DFT results

| Compound | Space group | System | Functional | Remark | Result | expt. |
|---|---|---|---|---|---|---|
| Sn6SiC | P3m1 | - | PET-OMat-S (machine-learned potential) | - | volume 29.2 Å³ per atom | - |
| HgSe | Pmmn | - | HSE06 | - | calculated smallest direct gap 0.329 eV | HgSe (F-43m): band gap 0.0 eV (zero-gap material) |
| L12 Ni3Fe | Pm-3m | +2.4% biaxial strain in the (001) plane, other dimensions held | PBEsol | without LO-TO splitting | top optical phonon 262 cm⁻¹ | - |
| Hf2SnSSe5 | P3m1 | +0.8% axial strain in the [11-20] direction | HSE06+D3(BJ) | - | calculated band gap 1.01 eV | - |
| FrRuF6 | R-3m | - | PBEsol | - | bulk modulus 12 GPa | - |
| HgIn4As4S | R3m | - | MACE-MPA-0 (machine-learned potential) | without LO-TO splitting | top optical phonon 269 cm⁻¹ | - |
| NaBeP | P4/nmm | - | HSE06 | - | lattice constant a 3.749 Å; lattice constant c 6.679 Å; density 2.228 g/cm³; mean distance to the nearest neighbour 2.460 Å | - |
| Ga3AlP2N2 | Pmm2 | - | PET-OMat-S (machine-learned potential) | - | shear modulus (Hill average) 70.05 GPa; Young's modulus (Hill average) 172.6 GPa; highest zone-centre vibration of the computed cell 568.5 cm⁻¹; energy of mixing from Ga3AlN4 and Ga3AlP4 in the Pmm2 structure 231.3 meV/atom; Poisson's ratio (Hill average) 0.232; Vickers hardness (empirical estimate) 10.58 GPa | - |
| InGa5As6 | P31m | - | GFN1-xTB (tight binding) | - | shear modulus (Hill average) 26.23 GPa; Young's modulus (Hill average) 68.64 GPa; highest zone-centre vibration of the computed cell 241.9 cm⁻¹; energy of mixing from InAs and GaAs in the P63mc structure -111.1 meV/atom; Poisson's ratio (Hill average) 0.308; Vickers hardness (empirical estimate) 3.961 GPa | - |
| RuO4 | C2/c | 3 GPa | rVV10 | - | volume 13.2 Å³ per atom | - |
| YSc2In3Te6 | C2/m | - | PBEsol | - | shear modulus (Hill average) 23.42 GPa; Young's modulus (Hill average) 57.60 GPa; Poisson's ratio (Hill average) 0.230; longitudinal speed of sound in a polycrystal 3.353 km/s; transverse speed of sound in a polycrystal 1.987 km/s; elastic Debye temperature 210.7 K | - |
| Li4HF3 | Pm-3m | +2.25% shear, axes [110] and [001] | PBEsol | without LO-TO splitting | top optical phonon 949 cm⁻¹ | - |